Crystal  Space group  System  Functional  Result
GaAlSTe2  Cc, #9  -  DFT (PBEsol)  volume 28.2 A^3/atom
Co2Pt2NiAl(110)  P4mm, #99  7.6 Å film  DFT (r2SCAN)  WF 4.90 eV